Simulation summary

According to RPBE on rescaled r2SCAN geometries, S at a vacancy trap site in Ru (ruthenium) (P6<sub>3</sub>/mmc, #194) (remark: not checked against measurements; the small cell strains the interstitial, raising its energy) has a log₁₀ c<sub>v</sub> for 50% S trapping at 100 °C (c<sub>v</sub> in vacancies per host atom) of -64.0, a log₁₀ c<sub>v</sub> for 50% S trapping at 400 °C (c<sub>v</sub> in vacancies per host atom) of -36.4 and a log₁₀ c<sub>v</sub> for 50% S trapping at 800 °C (c<sub>v</sub> in vacancies per host atom) of -23.6. According to r2SCAN+rVV10 on rescaled r2SCAN geometries, the bound S–vacancy pair, with the vacancy on the Si site, in ZrSi<sub>2</sub> (zirconium disilicide) (Cmcm, #63) (energetically preferred site on the Si sublattice) (remark: not checked against measurements; includes the vacancy's move to another kind of site) has a log₁₀ c<sub>v</sub> for 50% S trapping at 100 °C (c<sub>v</sub> in vacancies per host atom) of -50.8, a log₁₀ c<sub>v</sub> for 50% S trapping at 400 °C (c<sub>v</sub> in vacancies per host atom) of -28.2 and a log₁₀ c<sub>v</sub> for 50% S trapping at 800 °C (c<sub>v</sub> in vacancies per host atom) of -17.7. According to r2SCAN+rVV10 on rescaled r2SCAN geometries, the bound S–vacancy pair, with the vacancy on the Al site, in ScAl (Pm-3m, #221) (remark: not checked against measurements) has a log₁₀ c<sub>v</sub> for 50% S trapping at 100 °C (c<sub>v</sub> in vacancies per host atom) of -21.2, a log₁₀ c<sub>v</sub> for 50% S trapping at 400 °C (c<sub>v</sub> in vacancies per host atom) of -12.2 and a log₁₀ c<sub>v</sub> for 50% S trapping at 800 °C (c<sub>v</sub> in vacancies per host atom) of -8.0. According to PBEsol on rescaled r2SCAN geometries, the bound S–vacancy pair, with the vacancy on the Si site, in WSi<sub>2</sub> (tungsten disilicide) (I4/mmm, #139) (remark: not checked against measurements) has a log₁₀ c<sub>v</sub> for 50% S trapping at 100 °C (c<sub>v</sub> in vacancies per host atom) of -94.3, a log₁₀ c<sub>v</sub> for 50% S trapping at 400 °C (c<sub>v</sub> in vacancies per host atom) of -52.5 and a log₁₀ c<sub>v</sub> for 50% S trapping at 800 °C (c<sub>v</sub> in vacancies per host atom) of -33.1. According to r²SCAN, S at a vacancy trap site in Pt (platinum) (Fm-3m, #225) (remark: not checked against measurements; run without spin, though r2SCAN would give the crystal moments; the small cell strains the interstitial, raising its energy) has a log₁₀ c<sub>v</sub> for 50% S trapping at 100 °C (c<sub>v</sub> in vacancies per host atom) of -27.2, a log₁₀ c<sub>v</sub> for 50% S trapping at 400 °C (c<sub>v</sub> in vacancies per host atom) of -15.6 and a log₁₀ c<sub>v</sub> for 50% S trapping at 800 °C (c<sub>v</sub> in vacancies per host atom) of -10.2. At the RPBE on rescaled r2SCAN geometries level, the bound S–vacancy pair, with the vacancy on the N site, in ZrN (zirconium nitride) (Fm-3m, #225) (remark: not checked against measurements; the lowest interstitial has a host atom off its site, which may take a high barrier to reach; in the undisturbed crystal it would dissolve less, bind to vacancies much more strongly and perhaps move faster; the small cell strains the interstitial, raising its energy) shows a log₁₀ c<sub>v</sub> for 50% S trapping at 100 °C (c<sub>v</sub> in vacancies per host atom) of -73.0, a log₁₀ c<sub>v</sub> for 50% S trapping at 400 °C (c<sub>v</sub> in vacancies per host atom) of -40.0 and a log₁₀ c<sub>v</sub> for 50% S trapping at 800 °C (c<sub>v</sub> in vacancies per host atom) of -24.7.